Calculated properties

SnSi$_5$C$_6$ [P3m1], neutral silicon-on-carbon antisite defect (site 5 of 6), 48-atom cell, from the pure elements | DFT-PBEsol | E$_f$ 3.68 eV
TiIrO4 [Cmmm], neutral Ti vacancy, 24-atom cell, from the pure elements | SevenNet-0 (machine-learned potential) | E$_f$ 9.13 eV
In2Ga3AlN6 [Pm], neutral Ga vacancy (site 2 of 3), 24-atom cell | hybrid DFT (HSE06) (remark: doubtful) | calculated largest energy gap near the Fermi level 0.888 eV
TaMoN$_2$ [P6$_3$/mmc] | PET-OMat-S (machine-learned potential) | V/N 10.5 Å³/atom